First-principles data

We ran r2SCAN+rVV10//rev-vdW-DF2 on the reaction SiI3* → SiI2* + I* on Mo/Si-terminated tetragonal MoSi2(110) (remark: not checked against measurements) and found that its reaction energy (each species adsorbed separately) is -0.19 eV.

We ran r2SCAN on HSE06 geometries on C on N's site next to Ca on Al's site in wurtzite AlN (P63mc) (charge -1, spin 1/2, about C3v symmetry, nucleus: Al with 4 N at 1.90 to 1.93 Å, 2.67 Å from the atom with the most spin) and found that its quadrupole coupling eQVzz/h of ²⁷Al is 4.04 MHz and its net spin on the atom (in its Voronoi cell) is 0.010 electrons.

We ran r2SCAN on an unsupported (100) film with a thickness of 2.2 nm, made of cubic TaN (No. 225) (number of atomic layers N = 10) and found that its density of states at the Fermi level is 0.328 states/(eV atom).

We ran HSE06 on r2SCAN geometries on an O atom (bonded to 1 In and 2 Ga; 3.32 Å from the defect) at an O vacancy with one H 5.5 Å away (charge +1; as H on metal; the missing O was bonded to 1 In and 2 Ga; the metals nearest to the vacant site are Ga at 1.8 Å, Ga at 2.1 Å, In at 2.3 Å, Ga at 2.8 Å and Ga at 3.3 Å) in amorphous In-Ga-Zn oxide (In:Ga:Zn = 2:3:1) (remark: such values missed their lab check; a learned potential made the glass) and found that its quadrupole coupling C_Q of ¹⁷O is 4.90 MHz.

We ran HSE06 on r2SCAN geometries on an In atom (bonded to 6 O; 3.57 Å from the defect) at an O vacancy holding one H (charge +1; as H on metal; the missing O was bonded to 1 In and 2 Ga; nearest metals Ga at 2.0 Å, In at 2.1 Å, Ga at 2.2 Å, Ga at 3.1 Å and In at 3.6 Å) in a-In–Ga–Zn–O with cation ratio In:Ga:Zn = 1:4:1 (remark: such values missed their lab check, which had only other elements; a learned potential made the glass) and found that its quadrupole coupling C_Q of ¹¹⁵In is 140 MHz.

We ran RPBE on r2SCAN geometries on La migration by the vacancy mechanism in Mo3Al (Pm-3n) (on Mo's site, paired with a vacancy of Mo, rich limits set by the pure elements or spontaneous vacancies, ignoring other compounds) (remark: the same calculation in r2SCAN missed its lab check; diffusion in real samples may be far faster) and found that its activation energy of diffusion with equilibrium vacancies (Mo-rich) is 5.21 eV and its activation energy of diffusion with equilibrium vacancies (Al-rich) is 4.90 eV.

When Ge on Al's site next to N on O's site in α-Al2O3 (R-3c) (charge -1, spin 1/2, about C1 symmetry, nucleus: Ge with 1 N at 1.79 Å and 4 O at 1.98 to 2.21 Å, part of the defect and with the most spin) is calculated with HSE06 (remark: this charge is never the stable one; the isotropic part lacks core polarization), the principal ⁷³Ge hyperfine value (smallest in size) is -1285 MHz, the principal ⁷³Ge hyperfine value (middle in size) is -1286 MHz and the principal ⁷³Ge hyperfine value (largest in size) is -1321 MHz.

We ran LC-ωPBE-D3(BJ)/SMD//B3LYP-D4 on cleavage of the B–N bond between B(NH₂)₂ and NHB(NH₂)₂ by HF and H₃O⁺ (aq), cluster model of BN (microsolvated by 3 additional H2O, c(preassociated etchant) = 1 mol/L, associative path) (remark: this method missed its lab check; the change with temperature is unreliable; probably overstates the barrier, as another protonated group would leave first) and found that its log10 of the Eyring rate per bond in s⁻¹ (80 °C, 1 mol/L of preassociated etchant) is 0.7.